compound & space group & theory & net magnetic moment [μB/atom] \\
\hline
MgBeSb4 & F222 & r2SCAN+rVV10 & 0.00 \\